{"formula": "MgInCl3", "sg": "#221", "case": "neutral Mg(In), 40-atom simulation cell", "xc": "r2SCAN", "remark": "doubtful: the cell's symmetry or starting geometry may have kept it from a lower structure", "average outward breathing displacement of the defect's nearest neighbours [Å]": -0.012, "greatest distance moved by any host atom [Å]": 0.012}
{"formula": "WMo15", "sg": "Cmmm", "case": "neutral Mo vacancy (site 1 of 7), 32-atom cell, W-rich", "xc": "r2SCAN", "formation enthalpy [eV]": 3.24}
{"formula": "MgY3Sc3Se8", "sg": "R-3m", "case": "neutral H interstitial, 30-atom cell, from the pure elements", "xc": "r2SCAN", "formation enthalpy [eV]": 0.28}
{"formula": "Zr2ZnAl (010)", "sg": "#38", "case": "5.0-Å-thick slab", "xc": "PBEsol", "vacuum work function [eV]": 3.40}
{"formula": "RhCu3Ga3", "sg": "#176", "xc": "PET-MAD-S 1.6 (machine-learned potential)", "formation enthalpy [eV/atom]": -0.26}
{"formula": "WMo2S5Te", "sg": "#8", "case": "freestanding sheet, layer count 1", "xc": "r2SCAN+D3(BJ)", "formation enthalpy [eV/atom]": -0.81}
{"formula": "Hf3TaFe4 (110)", "sg": "#123", "case": "10.9-Å-thick slab", "xc": "r2SCAN", "average nearest-neighbor distance [Å]": 2.644, "z_max − z_min of the slab's atomic positions [Å]": 8.979, "shortest interatomic distance [Å]": 2.550}
{"formula": "orthorhombic perovskite YScO3 (001)", "case": "5.4-Å-thick slab", "xc": "LDA", "remark": "doubtful: it includes the strain energy of another functional's geometry", "γ_surf [J m⁻²]": 1.68}
{"formula": "AuAl (010)", "sg": "#62", "case": "7.0-Å-thick slab", "xc": "r2SCAN+SOC", "γ_surf [J m⁻²]": 1.26}
{"formula": "HfTiIr2Co2Zn2", "sg": "#115", "xc": "r2SCAN+SOC", "remark": "doubtful: the average over energy may be far from the value at the Fermi level itself, and can even change the other way", "density of states N(E) averaged over approximately EF ± 0.4 eV [states/eV per atom]": 0.317}
{"formula": "IrCo2Al3", "sg": "#123", "case": "neutral Al(Co), 24-atom simulation cell", "xc": "optB88-vdW", "density of states N(E) averaged over approximately EF ± 0.4 eV [states/eV per atom]": 0.396, "spin polarization near EF [%]": 6.72, "total magnetization of the cell [Bohr magnetons]": 1.501, "maximum atom-resolved spin moment [Bohr magnetons]": 0.376}
{"formula": "ThCu2P2", "sg": "P-3m1", "xc": "HSE06", "formation enthalpy [eV/atom]": -0.91}
{"formula": "Mo3Re2S10", "sg": "#8", "case": "neutral V(Re) (site 2 of 2), 30-atom simulation cell", "xc": "r2SCAN+D3(BJ)", "remark": "doubtful: the average over energy may be far from the value at the Fermi level itself, and can even change the other way", "density of states N(E) averaged over approximately EF ± 0.4 eV [states/eV per atom]": 0.289}
{"formula": "P4N3Cl11", "sg": "#146", "xc": "vdW-DF-cx", "calculated largest spacing between adjacent energy levels near the Fermi level [eV]": 2.805, "calculated highest occupied to lowest unoccupied eigenvalue gap [eV]": 2.805}
{"formula": "Sr2Au4SnGe3", "sg": "#115", "xc": "PBEsol", "density of states N(E) averaged over approximately EF ± 0.4 eV [states/eV per atom]": 0.385}
{"formula": "Fe2Pd5", "sg": "C2/c", "case": "(001) surface, 3.5 Å film", "xc": "HISS", "calculated E_gap [eV]": 0.00}
{"formula": "Zn4Se3Te", "sg": "Pmm2", "case": "Bi substituting for Te, 1 in 4", "xc": "rVV10", "energy of substitution [eV]": 1.41}
{"formula": "GaAl4PSb4", "sg": "#8", "case": "neutral V(Al) (next to 1 P and 3 Sb), vs. pure elements, 30 atoms/cell", "xc": "HSE06", "remark": "doubtful: it includes the strain energy of another functional's geometry", "formation enthalpy [eV]": 3.83}
{"formula": "In3As2Sb", "sg": "P-3m1", "case": "neutral Sb-on-As antisite, 24-atom cell", "xc": "PBEsol", "density of states N(E) averaged over approximately EF ± 0.4 eV [states/eV per atom]": 0.484}
{"formula": "FeCo2Ni2", "sg": "#107", "xc": "EAM (force field)", "mean atomic volume [Å^3/atom]": 11.1}
{"formula": "LuInO3", "sg": "Pnma", "case": "(100) surface, 11.4 Å film", "xc": "HISS+SOC", "remark": "doubtful: it includes the strain energy of another functional's geometry", "γ_surf [J m⁻²]": 1.47}
{"formula": "Zr2TaSnSe8", "sg": "#6", "case": "freestanding sheet, 2L", "xc": "MGGAC", "vacuum work function [eV]": 5.60}
{"formula": "CrRh2Se4", "sg": "#2", "case": "Ir(Rh), 1 in every 8 substituted", "xc": "r2SCAN", "density of states N(E) averaged over approximately EF ± 0.4 eV [states/eV per atom]": 0.340, "total magnetization of the cell [Bohr magnetons]": 0.043, "maximum atom-resolved spin moment [Bohr magnetons]": 3.378}
{"formula": "HfTa2Al2 (101)", "sg": "#127", "case": "10.8-Å-thick slab", "xc": "HSE06", "remark": "doubtful: it includes the strain energy of another functional's geometry", "γ_surf [J m⁻²]": 2.49}
{"formula": "CsIO3", "sg": "Pmn21", "case": "(110) surface, 15.0 Å film", "xc": "N12", "remark": "doubtful: it includes the strain energy of another functional's geometry", "γ_surf [J m⁻²]": 0.14}
{"formula": "NiAl7", "sg": "#225", "case": "Si(Al) (next to 12 Al), 1 in every 28 substituted", "xc": "r2SCAN", "energy of substitution [eV]": 0.30}
{"formula": "NiO2", "case": "N(O) in a sheet, 1 in every 24 substituted", "xc": "HISS", "remark": "doubtful: the cell isn't fully relaxed", "calculated largest spacing between adjacent energy levels near the Fermi level [eV]": 2.901, "calculated highest occupied to lowest unoccupied eigenvalue gap [eV]": 2.901, "total magnetization of the cell [Bohr magnetons]": 1, "maximum atom-resolved spin moment [Bohr magnetons]": 0.718}
{"formula": "AcZn2VN4", "sg": "#121", "case": "neutral vanadium-on-Ac antisite defect, vs. pure elements, 32 atoms/cell", "xc": "r2SCAN", "formation enthalpy [eV]": 3.03}
{"formula": "MnGe4Se5 (110)", "sg": "#79", "case": "12.3-Å-thick slab", "xc": "LDA", "magnetic moment per atom [μB per atom]": 0.50}
{"formula": "CdZn5O6", "sg": "#21", "case": "N(O) (next to 1 Cd and 3 Zn), 1 in every 12 substituted", "xc": "PBEsol", "remark": "doubtful: two programs disagree under PBEsol", "maximum atom-resolved spin moment [Bohr magnetons]": 0.373}
{"formula": "Mg3Sc4Cu (110)", "sg": "#123", "case": "11.5-Å-thick slab", "xc": "r2SCAN", "γ_surf [J m⁻²]": 1.21}
{"formula": "PtPd6Au2", "sg": "C2/m", "case": "(001) surface, 15.8 Å film", "xc": "PBEsol", "calculated E_gap [eV]": 0.00}